DFT results

formula & method & remark & result \\
\hline
amorphous Si72Na12B8P8 oxide & r²SCAN+rVV10 & a learned potential made the glass & mass density (ρ) 2.248 g/cm³; Young's modulus 58.4 GPa; average number of nearest neighbors per cation 4.07; mean bond distance 1.724 Å; energy of formation ΔE_f -2.82 eV atom⁻¹ \\
amorphous Si53B27Ti20 oxide & r²SCAN with HSE06's shift & a learned potential made the glass & calculated Tauc gap energy E_T 5.10 eV; refractive index n at λ = 633 nm 1.615 \\
amorphous Si64Ca36 oxynitride with 58% N & r²SCAN+rVV10 & a learned potential made the glass & mass density (ρ) 2.909 g/cm³; Young's modulus 124 GPa; average number of nearest neighbors per cation 4.77; mean bond distance 2.060 Å; energy of formation ΔE_f -2.03 eV atom⁻¹ \\
a-(Al₀.₈₂Y₀.₁₈)₂O₃ & r²SCAN with HSE06's shift & a learned potential made the glass & calculated Tauc gap energy E_T 5.72 eV; refractive index n at λ = 633 nm 1.735 \\
a-Te-As (31 at.% As, balance Te) & HSE06 & a learned potential made the glass & calculated band gap excluding tail states 1.27 eV \\
amorphous Hf39Al21La20Ti20 oxide & r²SCAN+rVV10 & a learned potential made the glass & mass density (ρ) 6.619 g/cm³; Young's modulus 135 GPa; average number of nearest neighbors per cation 6.07; mean bond distance 2.134 Å; energy of formation ΔE_f -3.58 eV atom⁻¹ \\
a-Hf₃₅.₉Zr₂.₃O₃₂.₈N₂₉.₁ & r²SCAN & a learned potential made the glass & low-frequency dielectric constant 25.9 \\
amorphous In77Sn18Zr5 oxide & r²SCAN+rVV10 & a learned potential made the glass & mass density (ρ) 6.748 g/cm³; Young's modulus 115 GPa; average number of nearest neighbors per cation 5.75; mean bond distance 2.144 Å; energy of formation ΔE_f -1.89 eV atom⁻¹ \\
a-Se-Ge-Te (33 at.% Ge and 31 at.% Te, balance Se) & r²SCAN with HSE06's shift & a learned potential made the glass & refractive index n at λ = 1550 nm 3.157 \\
a-Te-Ga-As (30 at.% Ga and 6 at.% As, balance Te) & r²SCAN with HSE06's shift & a learned potential made the glass; this method failed a lab check: Tauc gap, between like materials & calculated Tauc gap energy E_T 0.806 eV \\
a-Ta-Si-Te-O (cation ratio Ta:Si:Te = 68:20:12) & r²SCAN+rVV10 & a learned potential made the glass & mass density (ρ) 6.170 g/cm³; Young's modulus 79.6 GPa; average number of nearest neighbors per cation 5.01; mean bond distance 1.893 Å; energy of formation ΔE_f -2.79 eV atom⁻¹ \\
a-Si₂₄.₄La₉.₂B₄.₄Al₂O₃₅.₄N₂₄.₆ & r²SCAN & a learned potential made the glass & low-frequency dielectric constant 11.3 \\
a-Sb-Se-As (30 at.% Se and 17 at.% As, balance Sb) & r²SCAN+rVV10 & a learned potential made the glass & mass density (ρ) 5.614 g/cm³; Young's modulus 26.4 GPa; average coordination number 2.82; mean bond distance 2.718 Å; energy of formation ΔE_f -0.0172 eV atom⁻¹ \\
a-IGTO (Sn:Ga:In = 79:13:8) & r²SCAN with HSE06's shift & a learned potential made the glass & refractive index n at λ = 633 nm 2.078 \\
a-Te-Ge-Si-As (17 at.% Ge, 15 at.% Si and 10 at.% As, balance Te) & r²SCAN+D3 & a learned potential made the glass & per-atom formation energy 0.0470 eV atom⁻¹ \\
amorphous Ta66Hf28Zr6 oxide & r²SCAN+rVV10 & a learned potential made the glass & mass density (ρ) 7.919 g/cm³; Young's modulus 105 GPa; average number of nearest neighbors per cation 5.95; mean bond distance 2.017 Å; energy of formation ΔE_f -3.23 eV atom⁻¹ \\
a-Se-As (38 at.% As, balance Se) & r²SCAN with HSE06's shift & a learned potential made the glass & refractive index n at λ = 1550 nm 2.862 \\
a-Ge-S-Se (30 at.% S and 28 at.% Se, balance Ge) & r²SCAN with HSE06's shift & a learned potential made the glass & refractive index n at λ = 1550 nm 2.724 \\
a-Hf-Sr-O (cation ratio Hf:Sr = 73:27) & r²SCAN & a learned potential made the glass & low-frequency dielectric constant 16.8 \\
a-Zn-Ga-Ge-O (cation ratio Zn:Ga:Ge = 61:32:7) & r²SCAN+rVV10 & a learned potential made the glass & mass density (ρ) 5.247 g/cm³; Young's modulus 90.3 GPa; average number of nearest neighbors per cation 4.21; mean bond distance 1.932 Å; energy of formation ΔE_f -1.73 eV atom⁻¹ \\
a-Zr₂₃Y₁₈.₁O₃₀.₆N₂₈.₃ & r²SCAN with HSE06's shift & a learned potential made the glass & calculated Tauc gap energy E_T 3.07 eV; refractive index n at λ = 633 nm 2.467 \\
a-Se-Sb-Ag (6 at.% Sb and 5 at.% Ag, balance Se) & r²SCAN+rVV10 & a learned potential made the glass & mass density (ρ) 4.689 g/cm³; Young's modulus 15.8 GPa; average coordination number 2.32; mean bond distance 2.467 Å; energy of formation ΔE_f 0.0576 eV atom⁻¹ \\
a-Hf-Sr-Mg-Al-O (cation ratio Hf:Sr:Mg:Al = 45:36:13:6) & r²SCAN & a learned potential made the glass & low-frequency dielectric constant 13.6 \\
a-Si₀.₆₃₅N₀.₃₆₅:H (15 at.% H, density 2.402 g/cm³) & r²SCAN & a learned potential made the glass & low-frequency dielectric constant 10.4 \\